Task: estimate the transition-state theory on PBEsol with r2SCAN+rVV10's prefactor result for a single Ti adatom on Cu(111) under 3% of biaxial tension (remark: not checked against measurements; only a scale, as the barrier is under 3 kT).
Answer: single-path hopping rate in the most favorable direction at 25 °C 7.2e+11 s⁻¹, single-path hopping rate in the most favorable direction at 100 °C 8.8e+11 s⁻¹, single-path hopping rate in the most favorable direction at 250 °C 1.1e+12 s⁻¹ and single-path hopping rate in the most favorable direction at 400 °C 1.2e+12 s⁻¹

Task: estimate the transition-state theory on PBEsol with r2SCAN+rVV10's prefactor result for a single Y adatom on Rh(100) (remark: the same calculation in r2SCAN+rVV10 missed its lab check on barriers).
Answer: single-path hopping rate in the most favorable direction at 25 °C 2900 s⁻¹, single-path hopping rate in the most favorable direction at 100 °C 170000 s⁻¹, single-path hopping rate in the most favorable direction at 250 °C 1.8e+07 s⁻¹ and single-path hopping rate in the most favorable direction at 400 °C 2.4e+08 s⁻¹